Q: What does DFT (r2SCAN) give for Fe8Co4SnGe3 in P-43m?
A: The bulk modulus is 166 GPa.